Formula; Space group; Case; Method; Remark; Result; experimental value
clean (001)-oriented C54 TiSi2 surface; -; Hf atom (bonded to 4 Cl, and to 2 Si and 2 Ti of the surface) of intact adsorbed HfCl4, surface concentration Γ = 0.64 nm⁻²; r2SCAN+rVV10; "the thin slab distorts; the surface is metastable, as it has a lower form; partly dissociated, with a bond stretched by over 18%"; "minimum Hf–Cl bond length 2.38 angstrom; largest bonded Hf–Cl distance 2.74 angstrom; min. Hf-Si bond length (to surface) 2.61 angstrom; distance from Hf to the farthest surface Si atom bonded to it 2.63 angstrom; Hf–Ti(surf) bond length 3.19 angstrom; height above the topmost non-hydrogen atom of the adsorbate-free surface 2.2 angstrom"; -
W(110)/a-SiO2/W(110) stack with 1.8 × 10¹⁴ cm⁻² of additional O; -; -; r2SCAN; one small model of the interface; Bader electrons gained by the electrode per unit interface area -5.03 per nm²; -
AsCV2 MAX phase; -; -; r2SCAN; -; "lattice constant a 3.109 angstrom; c-axis length 11.252 angstrom"; a = 3.11, c = 11.3 Å (MAX phase)
amorphous indium zinc oxide with an atomic In:Zn ratio of 1:3; -; "Zn atom (bonded to 4 O; 3.90 Å from the defect) (the lower in coupling of 2 such) at an O vacancy holding one H (charge -1; as H on metal; the missing O was bonded to 1 In and 3 Zn; nearest metals Zn at 1.5 Å, Zn at 2.0 Å, Zn at 2.1 Å, In at 2.1 Å and In at 3.5 Å)"; LAK on r2SCAN geometries; "such values missed their lab check; a learned potential made the glass; it may ionize in a larger cell; metals trap two of the electrons, and in HSE06 such forms are almost never as stable as charge +1; the sign means little, as η is near 1"; nuclear quadrupole coupling constant C_Q of ⁶⁷Zn -19.3 MHz; -
Si0.5Ge0.5(100)-(2×1):H (1 H per dimer atom); -; reaction Si-H* + Ge2H6 → Si-GeH2(GeH3)* + H2, simulation cell cross-section 1.22 nm²; optB88-vdW//r2SCAN+rVV10; "not checked against measurements; one random arrangement of the alloy"; "final-state energy with products adsorbed, relative to reactants at infinite separation -0.66 eV; overall energy change of reaction from isolated reactants to isolated products -0.59 eV; E_des of the gaseous product 0.07 eV"; -
c-Si; -; complex formed by a substitutional Pt atom and a Na interstitial defect (Pt_Si–Na_i), N↑ − N↓ equivalent to 0 μB at q = +1 and 1 μB at q = 0; HSE06; "the spin is unsure; other motions may carry the capture; the carrier changes its orbital on the way; such barriers missed their lab check, and real ones can be far lower"; ΔEb for h⁺ capture (Marcus), initial charge state 0 0.24 eV; -
OH-terminated amorphous SiO2 (4.1 OH nm⁻²); -; "reaction O-H* + Mo(NMe2)4 → O-Mo(NMe2)3* + HNMe2 (Mo(NMe2)4 = tetrakis(dimethylamido)molybdenum) at a full inhibitor layer of (dimethylamino)trimethylsilane (bound by SiMe3(NMe2) + H* → SiC3H9* + C2H7N; 2.8 per nm²), less one molecule per cell,, 1.45 nm² surface unit cell, gas-phase pressure of 10 Pa"; transition-state theory on r2SCAN+rVV10; "not checked against measurements; its electronic state is in doubt; one patch of a glass that a learned potential made; the slab has a lower form; with estimated vibrations"; "−kB d ln k_des/d(1/T) of the gaseous product at 250 °C 0.65 eV; log10 of the prefactor of desorption of the gaseous product in s⁻¹ at 250 °C 18.9; log10 k in s⁻¹ for the product desorption step at 250 °C 12.7"; -
model native oxide of W: a-WO3, 4.1 OH nm⁻²; -; "reaction C3H9OSi* + H2 → C3H10OSi + H* at a full inhibitor layer of (dimethylamino)trimethylsilane (bound by SiMe3(NMe2) + H* → SiC3H9* + C2H7N; 2.7 per nm²), simulation cell cross-section 1.46 nm²"; r2SCAN+rVV10; one patch of a glass that a learned potential made; interatomic distance across the newly formed H–W bond in the relaxed product 1.74 angstrom; -
an isolated pair of neutral V and W atoms; -; lowest electronic state found, positive if the W end is positive; scalar-relativistic r2SCAN; -; "permanent dipole moment (PDM) at R = 0.3 Å -0.38 D; permanent dipole moment (PDM) at R = 0.35 Å 0.61 D; permanent dipole moment (PDM) at R = 0.4 Å 0.74 D; permanent dipole moment (PDM) at R = 0.45 Å -2.39 D; permanent dipole moment (PDM) at R = 0.5 Å 1.99 D; permanent dipole moment (PDM) at R = 0.6 Å 4.05 D"; -
gas-phase dissociative ionization e⁻ + BMe3(PH3) → BMe2(PH3) + CH3⁺ + 2 e⁻; -; -; B2GP-PLYP-D3(BJ)//ωB97X-D3(BJ); not checked against measurements; thermodynamic threshold (T = 0 K) 13.26 eV; -
gas-phase dissociative ionization e⁻ + ZnEt(NMe2) → Zn(NMe2) + C2H5⁺ + 2 e⁻; -; -; B2GP-PLYP-D3(BJ)//ωB97X-D3(BJ); not checked against measurements; thermodynamic threshold (T = 0 K) 11.00 eV; -
reaction ZrF4(NH3)(g) + e⁻ → ZrF4⁻(g) + NH3(g); -; -; ωB97M-V//ωB97X-D3(BJ); not checked against measurements; thermodynamic threshold (T = 0 K) 0.40 eV; -
Mo(110), with half a layer of O in threefold hollows (2×1); -; "W atom (in F5W; bonded to 5 F, and to 2 O of the surface) of the adsorbed product of the step WF6 → WF5* + F*, coverage 0.89 per nm²"; PBEsol ΔSCF on r2SCAN+rVV10 geometries; "its lab check passed, but had no case like this; its calibration, in a metal, may not carry over; the product may have lower forms; less sure for a transition metal in a compound"; binding energy of the W 4f7/2 photoemission line (zero at the Fermi level, calibrated using one measured line) 34.11 eV; -
SiMe3Cl adsorbed on hydroxylated wurtzite ZnO(10-10), with 3.0 terminal OH, 3.0 bridging OH and 3.0 H2O per nm²; -; coverage 0.75 per nm², reacted: split into SiC3H10O (with OH from the surface, unbound) and Cl (on Zn), 1 Si-Cl bond opened; r2SCAN+rVV10; "not checked against measurements; other products may be lower"; reactive adsorption energy E_ads vs. gas-phase adsorbate (more negative = stronger binding) -1.40 eV; -
amorphous InGaZnO_x (In/Ga/Zn molar ratio 1/1/2); -; "O atom (bonded to 3 In and 1 Zn; 2.07 Å from the defect) at an O vacancy holding one H (charge +1; as H on metal; the missing O was bonded to 3 In and 1 Zn; nearest metals Zn at 1.9 Å, In at 2.2 Å, In at 2.3 Å, In at 2.7 Å and Zn at 3.6 Å)"; HSE06 on r2SCAN geometries; "such values missed their lab check; a learned potential made the glass; includes a lasting rearrangement of the glass"; ¹⁷O C_Q 2.92 MHz; -
the gas-phase reaction WOCl2 → WCl2 + O; -; -; RPBE//PBE0-D3(BJ); "not checked against measurements; a ground state's spin is unsure"; enthalpy of reaction at 298 K 747.7 kJ mol⁻¹; -
short-circuited WN(0001)/GaN(0001)/WN(0001) capacitor with a wurtzite film and W-terminated electrodes; -; 8 cation planes thick, NiAs-type WN strained to fit the film, single domain; HSE06 band edges on the r2SCAN+rVV10 line-up; "this method missed its lab check; an interface reacted; carriers spilled into the film in r2SCAN+rVV10, so barriers and fields reflect a pinned band edge, not the interface; in GaN, electron barriers came out too high and hole barriers too low"; "electron barrier Φe at the interface with negative bound polarization charge -0.02 eV; Φn (P pointing toward the interface) 0.64 eV; hole barrier Φh at the interface with negative bound polarization charge 3.25 eV; Φp (P pointing toward the interface) 2.60 eV"; -
SiO2 on polar GaN surfaces; -; "Ga atom (bonded to 1 H at 1.54 Å and 3 O at 1.87 to 1.92 Å; bonded to the added H; 2.2 Å into the amorphous SiO2 from the interface at the N face (000-1) of GaN) at interstitial H (charge -1; 3.7 Å into the amorphous SiO2 from the interface at the N face (000-1) of GaN) in a stack"; HSE06 ΔSCF; "atoms' shifts narrowly missed their lab check; one small model of the interface; includes this model's interface dipole; not converged with the cell's size"; ΔEB(Ga 2p) with respect to the mean EB inside the GaN without the defect -0.70 eV; -
non-crystalline InGaZnO4; -; "In atom (with a share of the trapped electrons; neighbours O at 2.09, 2.13 and 2.17 Å; nearest metal Ga at 2.73 Å; 1.41 Å from the defect) at an O vacancy (charge 0; the missing O was bonded to 2 In and 1 Ga; nearest metals In at 1.4 Å, Ga at 1.7 Å, In at 2.2 Å, Ga at 3.7 Å and Ga at 3.7 Å)"; r2SCAN ΔSCF; "not checked against measurements; a learned potential made the glass"; In 3d XPS binding energy shift vs. the mean over In atoms in the defect-free film -0.21 eV; -
AsGa; F-43m, #216; zinc interstitial at the As-core 90-degree Shockley partial, Burgers vector 1/6⟨112⟩, line along ⟨110⟩, glide plane (111), core structure: glide set, with the double-period reconstruction, one defect per 16.0 Å of line; HSE06 on r2SCAN geometries; "the same calculation in r2SCAN missed its lab check in Si; the core shifts or is rebuilt, so it depends on the defects' spacing; includes the potential of a charged line, which depends on the cell"; "segregation energy to the dislocation with EF at VBM + 0.25 eV, sign chosen so that positive means attraction 0.55 eV; segregation energy to the dislocation with EF at VBM + 1.11 eV, sign chosen so that positive means attraction 3.08 eV"; -
the transition state of the gas-phase oxidative addition Ru(CO)4 + CH3CH2I → Ru(C2H5)I(CO)4; -; singlet path; ωB97X-D3(BJ); -; "length of the C-I bond being cleaved 2.54 angstrom; Mayer bond order (MBO) of the C–I bond being broken 0.60; bond-forming Ru···C distance 2.79 angstrom; Ru–C Mayer bond order (forming bond) 0.28; bond-forming Ru···I distance 2.75 angstrom; Ru–I Mayer bond order (forming bond) 0.64"; -
Si–O bond cleavage in SiF3-OSiH3 (a cluster model of SiO2) by NH3 in aqueous solution; -; with 3 extra explicit water molecules and 1 M etchant, via an associative route other than the lowest route identified; PBE0-D3(BJ)/SMD//B3LYP-D4; "this method missed its lab check; rough, as a constrained structure stands in for a saddle"; maximum Gibbs energy rise from the reactants or any minimum to a later transition state at 25 °C 84.4 kJ mol⁻¹; -
CHC adlayer on the Al-terminated Al3Ti (110) facet; -; cell cross-section 1.4 nm^2; rev-vdW-DF2; "not checked against measurements; the surface itself rearranges"; "average formation energy per adsorbate at a coverage of 4.3 nm⁻², relative to gas-phase CH4 and H2 2.84 eV; average formation energy per adsorbate at a coverage of 5.0 nm⁻², relative to gas-phase CH4 and H2 2.86 eV; average formation energy per adsorbate at a coverage of 5.7 nm⁻², relative to gas-phase CH4 and H2 2.94 eV; average formation energy per adsorbate at a coverage of 7.1 nm⁻², relative to gas-phase CH4 and H2 3.05 eV"; -
molecular O2 interstitial defect in amorphous InZnO (In/Zn = 1/2); -; vs. gas-phase O2, Fermi level set to the CB edge; DD-PBE0; "a learned potential made the glass; not checked against measurements, and a related check on crystals missed; without dispersion"; "standard deviation among sites neighboring voids of the formation energy of the defect with charge 0 0.31 eV; standard deviation among sites neighboring voids of the formation energy of the defect with charge -1 0.30 eV; standard deviation among sites neighboring voids of the formation energy of the defect with charge -2 0.28 eV"; -
indium incorporated substitutionally at one lattice site 2.0 Å into ferromagnetic nickel from its (111) surface; -; -; r2SCAN+rVV10 on rescaled rev-vdW-DF2 geometries; the same calculation in rev-vdW-DF2 missed its lab check on pure metals; "In_Ni defect formation energy with chemical potentials from gas-phase InH3 minus 3/2 H2 for In and the ferromagnetic elemental solid for Ni -1.59 eV; segregation energy relative to the equivalent site 4.0 Å below the surface (negative if this site is favored) -0.02 eV"; -
gaseous WO2Br2; -; name: dibromodioxotungsten; ωB97M-V without VV10//ωB97X-D3(BJ); -; permanent electric dipole moment 2.13 D; -
H3PO4-promoted Si–N hydrolysis of the silicon nitride model cluster Si(NH2)F2-NHSiH3 in water; -; extra explicit waters: 3, etchant: 1 M, mechanism: associative; LC-ωPBE-D3(BJ)/SMD//B3LYP-D4; this method missed its lab check; "Gibbs free energy of the reactant complex relative to the separated reactants at 25 °C 32.1 kJ mol⁻¹; G_rel of the 1st TS (forming Si–O bond, 25 °C, zero at separated reactants) 43.5 kJ mol⁻¹; ΔG of the first intermediate (adduct) vs. separated reactants at 25 °C -21.4 kJ mol⁻¹; Gibbs free energy of TS2 (Si–O bond formation) relative to the separated reactants at 25 °C 3.0 kJ mol⁻¹; Gibbs free energy of the second intermediate (adduct) relative to the separated reactants at 25 °C -18.9 kJ mol⁻¹; relative free energy of TS3 (2 H transfers, 25 °C, isolated reactants = 0) -9.5 kJ mol⁻¹"; -
electron-impact fragmentation of OAc gas into the anion CO2⁻ and the cation CH3⁺; -; parent molecule: the neutral radical of the acetato ligand; ωB97M-V//ωB97X-D3(BJ); not checked against measurements; thermodynamic threshold (T = 0 K) 9.64 eV; -
polar orthorhombic (Pca21) ZrO2 with Sr on 6.25% of the cation sites and compensating vacancies on 3.12% of the O sites, with the dopants filling adjacent cation planes in turn, normal to the polar phase's c axis; -; stress-free, Zr30Sr2O62 cell, uniform polarization reversal with oxygen crossing the cation planes, through Pbcm; HSE06 on r2SCAN+rVV10 geometries; -; calculated band-gap energy (at the transition state) 4.7 eV; -
electron-impact ion-pair formation from gas-phase CoI3 giving CoI2⁺ and I⁻; -; -; r2SCAN-D4//ωB97X-D3(BJ); "not checked against measurements; a ground state's spin is unsure"; thermodynamic threshold (T = 0 K) 7.41 eV; -
Ru(cyclo[C(CH(CH3)2)CHCHC(CH2)CHCH])(tmm) adsorbed on Ru(0001); -; tmm: trimethylenemethane; rev-vdW-DF2; -; "net atoms-in-molecules (AIM) charge of the adsorbate -1.01 e; work function change upon adsorption at one adsorbate per 1.59 nm² -1.34 eV; highest adsorbate normal-mode frequency (harmonic approximation) 3033 cm⁻¹"; -
NH2/NH-terminated amorphous Si3N4 (4.3 NH2/nm², 4.3 NH/nm²); -; "reaction N-H* + MoCl5 → N-MoCl4* + HCl at a full inhibitor layer of HCOOH (bound by HCOOH + NH2* → CHO2* + NH3; 4.3 per nm²), less one molecule per cell,, 1.16 nm² surface unit cell, gas-phase pressure of 10 Pa"; transition-state theory on r2SCAN+rVV10; "not checked against measurements; its edge-sharing tetrahedra may be unusually reactive; one patch of a glass that a learned potential made; the slab has a lower form; with estimated vibrations"; "base-10 logarithm of the per-site net rate in s⁻¹ at 250 °C, assuming no competing reactions -0.9; base-10 logarithm of the per-site net rate in s⁻¹ at 400 °C, assuming no competing reactions -0.8; base-10 logarithm of the per-site net rate in s⁻¹ at 550 °C, assuming no competing reactions -0.8"; -